r²SCAN gives C3 Sc2 W4 Zn3 in C2/c a plasma frequency of 2.60 eV, an RMS Fermi velocity of 2.92 ×10⁵ m/s, a figure of merit ρ0λ of 23.2 ×10⁻¹⁶ Ω m², a min. plasma freq. of 1.94 eV, a maximum plasma energy ħω_p of 2.88 eV and a resistivity–mean free path product along the best axis of 18.7 ×10⁻¹⁶ Ω m².
r²SCAN gives P4 Ru1 Si4 in P1 an average electron effective mass of 0.44 m_0.
r2SCAN+rVV10 gives Se6 Tl1 U2 in Immm a Tl 6s orbital occupancy per atom of 1.9, an occupied Tl 6s band centre relative to EF of -4.84 eV, a Tl 6p orbital occupancy per atom of 0.9, a U 6d orbital occupancy per atom of 2.5, a U 5f orbital occupancy per atom of 2.9 and an occupied U 5f band centre relative to EF of -0.95 eV.
r2SCAN+rVV10 gives C14H10N2O2 in P-1 an energy above the ground-state hull of 241 meV per atom, a cohesive energy of the solid of 5.33 eV/atom and a mass per unit volume of 1.52 g/cm^3.